| Formula | Space group | System | Functional | Remark | ²³Na isotropic hyperfine coupling constant [MHz] | ²³Na dipolar hyperfine coupling T (A∥ = a_iso + 2T) [MHz] |
|---|---|---|---|---|---|---|
| beta-Ga2O3 | #12 | Na_Ga defect, charge -1, spin 1/2, on the Ga site with 6 O at a mean 2.00 Å, about C1 symmetry, nucleus: Na with 6 O at 2.11 to 2.28 Å, part of the defect, 2.28 Å from the atom with the most spin | DD-PBE0 on HSE06 geometries | the isotropic part lacks core polarization | -2.93 | 2.86 |